First-principles data

YPd6O8 (Fm-3m) by r2SCAN => CIELAB lightness L* 62, a* value 3, CIELAB yellow-blue coordinate b* 1, chroma C* 3
C7H12O6 (P21) by r2SCAN+rVV10 shifted to the HSE06 gap => long-wavelength limit of the optical refractive index n∞ 1.59, electronic dielectric constant 2.53, refractive index at 589 nm 1.60, birefringence Δn at long wavelengths 0.069, double refraction for 589 nm light 0.073, Abbe's number 71
Bi2Fe4O9 (Pbam) by r2SCAN+U shifted to the HSE06 gap => real part of the refractive index for E ∥ a at 589 nm 2.29, refractive index n along [010] at λ = 589 nm 2.28, RI at 589 nm (along c) 2.23
ScCu4Sn (F-43m) by r2SCAN => abs. cross section per particle volume (small sphere in water, 400–700 nm) 14 μm²/μm³, abs. cross section per particle volume (small sphere in water, 700–1350 nm) 1.8 μm²/μm³
MnPd2Cu (Fm-3m) by r2SCAN => theoretical energy band gap 0.0 eV
Fe(H2PO4)3 (R-3c) by r2SCAN+U shifted to the HSE06 gap => ordinary refractive index at 589 nm 1.54, RI at 589 nm (along c) 1.55
LaNi4Pt (Cmmm) by r2SCAN => imaginary part of the dielectric constant due to interband transitions at 3 eV 13, imaginary part of the dielectric constant due to interband transitions at 5 eV 7.0
Ba2N2Te (C2/m) by r2SCAN+rVV10 => shortest N–N distance 1.24 Å, shortest Ba–N bond length 2.74 Å, shortest Ba–Te bond length 3.40 Å